First-principles data

1. AlHgTeI (No. 156): r2SCAN shifted to the HSE06 gap + spin-orbit coupling calculated absorption edge offset above E_g 0.35 eV, direct optical absorption onset E_onset at 10 μm⁻¹ 2.94 eV, 589 nm absorption coefficient due to k-conserving transitions 0.00 per μm, ideal solar cell efficiency η (thickness L = 0.5 μm, direct absorption) 9.9 %